DFT results

Q: What does MACE-MPA-0 (machine-learned potential) give for cubic Pb3GeO (#221) (remark: without LO-TO splitting)?
A: The highest optical phonon frequency at Γ is 97 cm^-1.

Task: estimate the SevenNet-0 (machine-learned potential) result for tetragonal CoNi8 (#139) (remark: without LO-TO splitting).
Answer: highest optical phonon frequency at Γ 284 cm^-1